First-principles data

ordered Ta$_{0.5}$Nb$_{0.5}$WMo$_{4}$ (space group P$\bar{1}$) was studied in PET-OMAD-S (machine-learned potential), where its bulk elastic modulus equals 251 GPa.
Within PBEsol, BiKRbCs (space group F$\bar{4}$3m) is found to have a bulk elastic modulus of 12 GPa.
LiAlSiO4 (space group I-4) was studied in PET-MAD-S 1.6 (machine-learned potential), where its bulk elastic modulus equals 65 GPa.
Within r²SCAN, ordered Hg$_{0.25}$Cd$_{0.75}$Te (space group I$\bar{4}$2m) is found to have a bulk elastic modulus of 40 GPa.
Within PET-OMat-S (machine-learned potential), Zr2WC2 (space group R3m) is found to have a bulk elastic modulus of 208 GPa.
Within MACE-MPA-0 (machine-learned potential), Ir$_{5}$W$_{3}$ (space group Amm2) is found to have a bulk elastic modulus of 392 GPa.
Within PBEsol, ordered Al$_{1.5}$In$_{0.5}$S$_{2}$Se (space group Cm) is found to have a bulk elastic modulus of 26 GPa.
NiCo5 (space group P2/m) was studied in PET-OMat-S (machine-learned potential), where its bulk elastic modulus equals 171 GPa.
ZnAu$_{3}$ (space group Pm$\bar{3}$m) was studied in PBEsol, where its bulk elastic modulus equals 159 GPa.
Within PBEsol, GaKRbF$_{5}$ (space group Pmmm) is found to have a bulk elastic modulus of 25 GPa.
Within EAM (force field), Cu$_{5}$Ag (space group Pmmm) is found to have a bulk elastic modulus of 119 GPa.
LaPdAs (space group I41md) was studied in SevenNet-0 (machine-learned potential), where its bulk elastic modulus equals 92 GPa.